| Compound | Space group | Method | Remark | E<sub>f</sub> [eV/atom] |
|---|---|---|---|---|
| trigonal In<sub>5</sub>GaP<sub>6</sub> | P3m1 | PET-MAD-S 1.6 (machine-learned potential) | - | -0.4 |
| tetragonal BaLaCoO<sub>4</sub> | I4mm | RPA@r2SCAN | - | -2.5 |
| monoclinic Ag<sub>2</sub>In<sub>2</sub>TeS<sub>3</sub> | C2 | MACE-MPA-0 (machine-learned potential) | - | -0.4 |
| orthorhombic MoWB | Cmcm | r²SCAN | - | -0.3 |
| cubic YPdP | F-43m | HSE06 | - | -1.3 |
| RbNaSb2S4 | No. 5 | HSE06 | - | -0.7 |
| monoclinic InB<sub>3</sub>P<sub>2</sub>As<sub>2</sub> | Cm | HSE06 | - | 0.0 |
| Rb3KI4 | Cmmm | PBEsol | - | -1.6 |
| orthorhombic HfSeH<sub>2</sub> | Pmn2<sub>1</sub> | PET-OMAD-S (machine-learned potential) | - | -0.8 |
| triclinic MoW<sub>3</sub>O<sub>12</sub> | P1 | PBEsol | - | -2.1 |
| trigonal In<sub>4</sub>P<sub>3</sub>As | P3m1 | LDA | doubtful: it includes the strain energy of another functional's geometry | -0.2 |
| PdSi2 | Fm-3m | PET-OMat-S (machine-learned potential) | - | -0.2 |
| cubic Mo<sub>2</sub>NiGa | F-43m | r²SCAN | - | 0.1 |
| tetragonal Rb<sub>2</sub>Mg<sub>2</sub>PAs | P4mm | r²SCAN | - | -0.8 |
| tetragonal GaAl<sub>4</sub>N<sub>2</sub>As<sub>3</sub> | I-4m2 | LDA | - | -0.6 |
| monoclinic InGa<sub>2</sub>AlN<sub>2</sub>Sb<sub>2</sub> | Pm | HSE06 | - | 0.0 |